At the r2SCAN level, CrGeON (Pmc21) shows a principal component of the electric field gradient at the nitrogen site of -4.52 ×10²¹ V/m², an asymmetry parameter of the electric field gradient at N of 0.84, a magnitude of the N quadrupole coupling constant of 2.23 MHz and a max. NQR freq. (N) of 2.14 MHz. At the r2SCAN level, ZnPm6Si2S14 (No. 143) shows a hole effective mass mh* in the (001) plane of 3.5 m₀ and an effective hole mass along the crystallographic c axis of 2.4 m₀. At the r2SCAN+rVV10 level, C8H14F2O5 (No. 2) shows an effective mass of electrons at an angle of 10° to the normal of the ab plane of 2.2 m₀, a me* at 10° from b of 5.4 m₀ and an electron effective mass at 9° from the a axis of 9.5 m₀. At the r2SCAN+U shifted to the HSE06 gap level, MoVSr4O8 (No. 12) shows a direct absorption edge (α = 10 μm⁻¹) of 1.83 eV.